Within DFT (LDA), Sc3O [R-3c] is found to have an electronic DOS in a window of about ±0.2 eV centered on the Fermi energy of 1.143 states/eV per atom.

La3BiSe2 [P-3m1] was studied in DFT (LDA), where its electronic DOS in a window of about ±0.2 eV centered on the Fermi energy equals 0.430 states/eV per atom.

The (11-20) surface of Ba2NiP [R3m] (6.1 Å thick layer) was studied in DFT-r2SCAN, where its electronic DOS in a window of about ±0.2 eV centered on the Fermi energy equals 0.617 states/eV per atom.

Within DFT-r2SCAN, the (10-10) surface of Zr6CO2 [P-31m] (14.6 Å film) is found to have an electronic DOS in a window of about ±0.2 eV centered on the Fermi energy of 0.744 states/eV per atom.

The (110) surface of Sc2TiAs3 [I4/mmm] (10.6 Å thick layer) was studied in DFT-PBEsol, where its electronic DOS in a window of about ±0.2 eV centered on the Fermi energy equals 0.380 states/eV per atom.

Within AM05, TiPt5 [Cmmm] is found to have an electronic DOS in a window of about ±0.2 eV centered on the Fermi energy of 0.816 states/eV per atom.

The (110) surface of V3Mo [Cmcm] (14.6 Å thick layer) was studied in DFT-PBEsol, where its electronic DOS in a window of about ±0.2 eV centered on the Fermi energy equals 1.292 states/eV per atom.

Within HSEsol+SOC, Sn2HgBi2 [P4/mbm] (remark: doubtful) is found to have an electronic DOS in a window of about ±0.2 eV centered on the Fermi energy of 0.402 states/eV per atom.

The (100) surface of Ru2NiCuAl4 [I4mm] (6.0 Å thick layer) was studied in HSE12s, where its electronic DOS in a window of about ±0.2 eV centered on the Fermi energy equals 0.438 states/eV per atom.

The (001) surface of SrIrSi [P2_13] (9.7 Å thick layer) was studied in DFT-PBEsol, where its electronic DOS in a window of about ±0.2 eV centered on the Fermi energy equals 0.396 states/eV per atom.

Within TASK, HfZrTaS6 [Cm] is found to have an electronic DOS in a window of about ±0.2 eV centered on the Fermi energy of 0.283 states/eV per atom.

The (11-20) surface of MnFe2Ni [P3m1] (7.3 Å thick layer) was studied in DFT-r2SCAN, where its electronic DOS in a window of about ±0.2 eV centered on the Fermi energy equals 0.747 states/eV per atom, its spin polarization around the Fermi energy equals -56.77 % and its highest spin magnetic moment among all atomic sites equals 4.210 μB.

A sheet of TaSn2SSe5 [Cm] (1 layer) was studied in r²SCAN+D3(BJ), where its electronic DOS in a window of about ±0.2 eV centered on the Fermi energy equals 0.175 states/eV per atom.

Within DFT (LDA), a sheet of SbSe2 [P-3m1] (number of layers: 2) is found to have an electronic DOS in a window of about ±0.2 eV centered on the Fermi energy of 0.551 states/eV per atom.

The (101) surface of RuIrCu [P4/nmm] (10.4 Å thick layer) was studied in r²SCAN+D3(BJ)-ATM, where its electronic DOS in a window of about ±0.2 eV centered on the Fermi energy equals 0.943 states/eV per atom.

YNbSi [I4/mmm] was studied in DFT-HSE06, where its electronic DOS in a window of about ±0.2 eV centered on the Fermi energy equals 0.820 states/eV per atom.

Within DFT-HSE06, the (110) surface of SnPtGe [F-43m] (11.0 Å film) (remark: doubtful) is found to have an electronic DOS in a window of about ±0.2 eV centered on the Fermi energy of 0.303 states/eV per atom.

A (100) film of CaPtAl (around 7 Å in thickness) was studied in HISS+SOC, where its electronic DOS in a window of about ±0.2 eV centered on the Fermi energy equals 0.524 states/eV per atom.

The (010) surface of Nb2Te3 [P2_1/m] (8.9 Å thick layer) was studied in DFT-PBEsol, where its electronic DOS in a window of about ±0.2 eV centered on the Fermi energy equals 0.563 states/eV per atom.

The (100) surface of ordered W0.8Mo0.2Si2 [C2/m] (8.3 Å thick layer) was studied in r²SCAN+rVV10, where its electronic DOS in a window of about ±0.2 eV centered on the Fermi energy equals 0.402 states/eV per atom.

The (010) surface of Fe2Pd6Au [Fmmm] (11.4 Å thick layer) was studied in DFT-HSE06 (remark: doubtful: the cells may be in different spin or electronic states, so their differences needn't come from the stated change), where its electronic DOS in a window of about ±0.2 eV centered on the Fermi energy equals 0.316 states/eV per atom, its spin polarization around the Fermi energy equals -38.99 % and its highest spin magnetic moment among all atomic sites equals 3.812 μB.

The (101) surface of BaCo2N2 [I4/mcm] (5.0 Å film) was studied in WC (remark: doubtful), where its electronic DOS in a window of about ±0.2 eV centered on the Fermi energy equals 0.722 states/eV per atom.

MoFeRhNi [I-4m2] was studied in SCAN+rVV10, where its electronic DOS in a window of about ±0.2 eV centered on the Fermi energy equals 0.535 states/eV per atom, its Fermi velocity averaged over the Fermi surface equals 4.031 10⁵ m/s, its spin polarization around the Fermi energy equals -8.16 % and its highest spin magnetic moment among all atomic sites equals 2.772 μB.

Ag6Cu [R-3m] was studied in BEEF-vdW, where its electronic DOS in a window of about ±0.2 eV centered on the Fermi energy equals 0.268 states/eV per atom.